Simulation summary

SrAu2GaSn [#44] | DFT-LDA | electronic DOS in a window of about ±0.2 eV centered on the Fermi energy 0.454 states/eV per atom
Ti4Cr [#87], +3% biaxial strain in the (001) plane, other dimensions held | DFT (PBEsol) | electronic DOS in a window of about ±0.2 eV centered on the Fermi energy 1.455 states/eV per atom | total energy per atom referenced to zero strain 22.21 meV per atom | average in-plane normal stress (+ tensile, − compressive) 7.148 GPa
A15 Nb3Sn, -1% uniaxial strain along [111] | DFT (r2SCAN) | electronic DOS in a window of about ±0.2 eV centered on the Fermi energy 1.367 states/eV per atom | total energy per atom referenced to zero strain 0.601 meV per atom | uniaxial stress (+ tensile, − compressive) -0.786 GPa
PdPt5Fe2 [#139] | DFT (r2SCAN) (remark: not the ground state) | electronic DOS in a window of about ±0.2 eV centered on the Fermi energy 0.698 states/eV per atom | spin polarization around the Fermi energy -30.87 % | maximum atom-resolved spin moment 3.571 μ_B
In3As2 [#166] | hybrid DFT (HSE06) | electronic DOS in a window of about ±0.2 eV centered on the Fermi energy 0.230 states/eV per atom
Au2AgSn [#6], on the lattice of Au2InSn | DFT (PBEsol) | electronic DOS in a window of about ±0.2 eV centered on the Fermi energy 0.373 states/eV per atom | Fermi velocity averaged over the Fermi surface 8.781 10⁵ m/s | Drude ħω_p (rms average over x, y and z) 6.824 eV | direction-averaged ρλ 10.86 10⁻¹⁶ Ω m²
Ca3Al [P4/mmm], on the lattice of Ca3Mg | DFT (PBEsol) (remark: doubtful) | electronic DOS in a window of about ±0.2 eV centered on the Fermi energy 1.363 states/eV per atom
BaAlGaSn2 [#119], on the lattice of BaMgGaSn2 | hybrid DFT (HSE06) | electronic DOS in a window of about ±0.2 eV centered on the Fermi energy 0.306 states/eV per atom